Computed values

[r²SCAN+rVV10] half-Heusler LiZnP(110) with a hexagonal Ta3AlC2(0001) overlayer (remark: this method failed a lab check: work of separation): work of separation = 2.90 J/m²